DFT results

Crystal & Symmetry & Method & ε_elec from r2SCAN & observed \\
\hline
CsSb(OH)4 & #5 & r2SCAN & 2.83 & - \\
ZnGa3TiN5 & #20 & r2SCAN & 6.21 & - \\
BaAg2SiS4 & I-42m & r2SCAN & 5.75 & - \\
Ca4Hg3Zn4F18 & #2 & r2SCAN & 2.95 & - \\
zinc telluride & - & r2SCAN & 7.85 & electronic permittivity = 7.28 (300 K) \\
Rb2AuAs & Cmcm & r2SCAN & 6.15 & - \\
zinc-blende ZnS & F-43m & r2SCAN & 5.43 & electronic permittivity = 5 (zincblende) \\
Cs2InCl4 & #12 & r2SCAN & 3.22 & - \\
Hg3SnF6 & #2 & r2SCAN & 3.69 & - \\
SrCd2P2 & P-3m1 & r2SCAN & 9.64 & - \\
BaBiO2I & #63 & r2SCAN & 4.47 & - \\
BeV2O6 & #15 & r2SCAN & 3.73 & - \\
SrLaBr5 & #14 & r2SCAN & 3.74 & - \\
Cd2SbI & #122 & r2SCAN & 7.42 & - \\
Li2BaSrSb2 & #194 & r2SCAN & 8.60 & - \\
cesium hydride & #221 & r2SCAN & 3.44 & - \\
Sn2(BF4)IF2 & #1 & r2SCAN & 3.55 & - \\
CsYZnSe3 & #63 & r2SCAN & 5.04 & - \\
KBeBO3 & #12 & r2SCAN & 2.44 & - \\
ilmenite AgSbO3 & R-3 & r2SCAN & 4.46 & - \\
Sr3SiO & R-3c & r2SCAN & 12.06 & - \\
SrIn2Se2 & #166 & r2SCAN & 10.80 & - \\
SnBrF3 & P4/nmm & r2SCAN & 2.70 & - \\
CuI7 & #1 & r2SCAN & 11.06 & - \\
Ca2SBr2 & #166 & r2SCAN & 3.52 & - \\
NaSnP & #160 & r2SCAN & 8.99 & - \\
K4Al3Si3O12Cl & P-43n & r2SCAN & 2.20 & - \\
potassium hexafluorogermanate & #186 & r2SCAN & 1.99 & - \\
Cs2AgClF8 & #71 & r2SCAN & 2.58 & - \\
NaScS2 & R-3m & r2SCAN & 5.50 & - \\
CsGaS2-mC16 & #15 & r2SCAN & 3.67 & - \\
LiAs2PO7 & #4 & r2SCAN & 2.92 & - \\